With DFT (r2SCAN), we obtain for Rb2SeO2F4 [I4/mmm, #139] an effective mass of electrons of 1.02 m_0.
Calculations on AlGa4YAs6 [P3m1, #156] with DFT (r2SCAN) yield an effective mass of electrons of 0.11 m_0.
With DFT (r2SCAN), we obtain for ZnSrBaO2Br2 [Cm, #8] an effective mass of electrons of 0.39 m_0.
Calculations on ZrKF5 [Immm, #71] with DFT-PBEsol (remark: doubtful) yield an effective mass of electrons of 2.70 m_0.
With DFT (r2SCAN), we obtain for ordered Cd0.75Zn0.25Se0.5Te0.5 [P3m1, #156] an effective mass of electrons of 0.10 m_0.
With DFT-PBEsol, we obtain for ZnCdMgSe3 [P63mc, #186] an effective mass of electrons of 0.10 m_0.
With DFT-PBEsol, we obtain for GaYCO [P63mc, #186] an effective mass of electrons of 0.62 m_0.
Calculations on PbHf2SiO8 [Cmm2, #35] with DFT-PBEsol yield an effective mass of electrons of 0.37 m_0.
With WC, we obtain for Si5Sn [I-4m2, #119] (remark: doubtful: the gap is so narrow that the bands may be inverted) an effective mass of electrons of 0.28 m_0.
Calculations on AuNa4Br3 [Cmmm, #65] with LDA (VWN) yield an effective mass of electrons of 0.35 m_0.
With hybrid DFT (HSE06), we obtain for TaSnSbO6 [C2, #5] an effective mass of electrons of 0.45 m_0.
Calculations on Zn2SrO3 [Immm, #71] with TASK yield an effective mass of electrons of 0.34 m_0.
Calculations on Li4OCl2 [I4/mmm] with r²SCAN-L yield an effective mass of electrons of 0.58 m_0.
Calculations on ordered Na3InAs1.5P0.5 [Cm, #8] with DFT (r2SCAN) yield an effective mass of electrons of 0.12 m_0.
Calculations on Sr3Ba3SSe3Te2 [Cm, #8] with DFT (r2SCAN) (remark: doubtful) yield an effective mass of electrons of 0.41 m_0.
Calculations on ordered Mg0.25Cd0.5Zn0.25Se [R3m, #160] with DFT (LDA) yield an effective mass of electrons of 0.07 m_0.
Calculations on NaIn2I3 [Immm] with DFT (r2SCAN) yield an effective mass of electrons of 0.40 m_0.
With DFT-PBEsol, we obtain for CsGaAsH [P3m1] an effective mass of electrons of 0.08 m_0.
Calculations on CdCaPH [P63mc, #186] with DFT (LDA) yield an effective mass of electrons of 0.44 m_0.
Calculations on Ba4SbTe2Br [I4/mmm, #139] with MS1 (remark: doubtful) yield an effective mass of electrons of 0.40 m_0.
Calculations on ordered Sc0.5In0.5N [Pmmm, #47] with DFT (LDA) (remark: doubtful) yield an effective mass of electrons of 0.36 m_0.
With DFT (r2SCAN), we obtain for ordered CdSi0.5Ge0.5N2 [I-4, #82] an effective mass of electrons of 0.22 m_0.
With DFT (r2SCAN), we obtain for CsGeSbI6 [P312, #149] an effective mass of electrons of 0.65 m_0.
With mTASK, we obtain for VBrCl [P3m1, #156] (remark: not the ground state; doubtful) an effective mass of electrons of 1.83 m_0.
Calculations on ScYNaKTe4 [P2/m, #10] with DFT (r2SCAN) (remark: doubtful) yield an effective mass of electrons of 0.66 m_0.
Calculations on Hg6Se5S [C2, #5] with r²SCAN+D3(BJ) yield an effective mass of electrons of 0.61 m_0.
Calculations on Ca3GeN3 [R-3] with DFT-PBEsol yield an effective mass of electrons of 0.89 m_0.
Calculations on NaICl2 [C2/c, #15] with DFT-PBEsol yield an effective mass of electrons of 0.90 m_0.
With AM05, we obtain for HfK2BaSe3S [P1, #1] an effective mass of electrons of 0.98 m_0.
Calculations on ZnSn2PbSe4 [Cm, #8] with hybrid DFT (HSE06) (remark: doubtful) yield an effective mass of electrons of 0.27 m_0.
With DFT-PBEsol, we obtain for MgCd2Zn3S6 [P3m1] an effective mass of electrons of 0.16 m_0.
With HLE16, we obtain for AuAgK2Cs2Sb2 [P-1, #2] an effective mass of electrons of 0.54 m_0.